Simulation summary

1. WRh2Pt2 (space group C2/m): r2SCAN ρλ figure of merit along the worst transport axis 9.70 ×10⁻¹⁶ Ω m²
2. orthorhombic Al4CoSr (space group Pmma, no. 51): r2SCAN DOS at the Fermi level 0.36 per eV per atom